Computed values

## rhombohedral Zn4TeSe3 (space group R3m, no. 160)
HSE06 + SOC results
undoped conductivity over relaxation time (900 K): 0.0016 ×10¹⁸ per Ω m s

## trigonal PdK2C2 (space group P-3m1, no. 164)
r²SCAN results
mean phonon frequency (K): 107 cm-1
mean phonon frequency (Pd): 127 cm-1
mean phonon frequency (C): 609 cm-1

## rhombohedral BiSrBaSbO6 (space group R3, no. 146)
r²SCAN results
remark: signs depend on the cell's orientation
electrons' part of the Pockels coefficient (r33): -0.40 pm/V
electrons' part of the Pockels coefficient (r41): 0.00 pm/V
electrons' part of the Pockels coefficient (r22): -0.19 pm/V
electrons' part of the Pockels coefficient (r51): -0.30 pm/V
electrons' part of the Pockels coefficient (r11): -0.04 pm/V
electrons' part of the Pockels coefficient (r13): -0.28 pm/V

## orthorhombic GeSbS (space group Pnna, no. 52), at 300 kelvin
r2SCAN+rVV10 results
lattice thermal conductivity: 2.4 W/(m K)
isotopically pure lattice thermal conductivity: 2.5 W/(m K)
lattice thermal conductivity in 100 nm grains: 1.4 W/(m K)
lattice thermal diffusivity: 1.8 mm²/s
isochoric heat capacity: 1.32 MJ/(m³ K)
heat capacity weighted anharmonic linewidth percent of frequency: 1.1

## CoIn3 (space group P42/mnm)
r2SCAN + SOC results
remark: The undoped crystal's own electrons and holes change the coefficient by 10 μV/K or more up to 10²¹ per cm³ at 300 K, up to 10²¹ at 600 K and up to 10²¹ at 900 K, and the second set's often at heavier doping and lower temperature too. Those values, of which some even have their sign reversed, hang on the overlap, and on giving electrons and holes the same relaxation time
undoped carriers of each sign (300 K): 8e+20 per cm³
undoped carriers of each sign (600 K): 9e+20 per cm³
undoped carriers of each sign (900 K): 1.1e+21 per cm³

## orthorhombic GdLa7O12 (space group I2_12_12_1, no. 24), at 300 kelvin
r²SCAN results
lattice thermal conductivity: 5.9 W/(m K)
isotopically pure lattice thermal conductivity: 5.9 W/(m K)
lattice thermal conductivity in 100 nm grains: 3.3 W/(m K)
lattice thermal diffusivity: 3.0 mm²/s
isochoric heat capacity: 1.98 MJ/(m³ K)
heat capacity weighted anharmonic linewidth percent of frequency: 2.3

## NbP2S8 (space group P-4n2)
r²SCAN results
remark: signs depend on the cell's orientation
second-harmonic coefficient (d31): -1.74 pm/V

## wurtz-stannite CdAg2GeS4
r²SCAN results
mean phonon frequency (Ag): 68 cm-1
mean phonon frequency (Cd): 92 cm-1
mean phonon frequency (Ge): 206 cm-1
mean phonon frequency (S): 252 cm-1

## hexagonal Pt3Y7 (space group P6_3mc, no. 186)
r²SCAN results
net magnetic moment: 0.25 μB/atom

## monoclinic CdCu2GeTeS3 (space group Cm, no. 8)
HSE06 + SOC results
undoped conductivity over relaxation time (600 K): 4.9e-05 ×10¹⁸ per Ω m s
undoped conductivity over relaxation time (900 K): 0.0044 ×10¹⁸ per Ω m s

## Cu2InAlSe2S2 (space group C2)
r²SCAN results
largest shear thickness coupling k2: 0.8 %
largest clamped film e31f: 0.20 C/m²
largest harvesting figure: 0.43 GPa

## monoclinic NbGaSr2O6 (space group C2/m, no. 12), at 300 kelvin
r²SCAN results
lattice thermal conductivity (a): 4.1 W/(m K)
lattice thermal conductivity (b): 4.4 W/(m K)
lattice thermal conductivity (c): 4.5 W/(m K)